Computed values

MgBe2Se2S [Cc] by DFT-r2SCAN → conduction-band effective mass 0.38 m₀
Ag2ZnSiSTe3 [No. 8] by DFT-r2SCAN → conduction-band effective mass 0.13 m₀
BaAuH3 [No. 160] by DFT-r2SCAN → conduction-band effective mass 0.32 m₀
YScAl2N4 [P2/m] by DFT-r2SCAN → conduction-band effective mass 0.37 m₀
CaMgRb2I6 [No. 6] by DFT (LDA) → conduction-band effective mass 0.35 m₀
BaSrCaTeO6 [No. 8] by DFT-HSE06 → conduction-band effective mass 0.45 m₀
CsRb2Ir3Te6 [Cm] by r2SCAN-L (remark: doubtful) → conduction-band effective mass 0.30 m₀
AgSbS2 [No. 62] by r2SCAN+D3(BJ)-ATM → conduction-band effective mass 0.36 m₀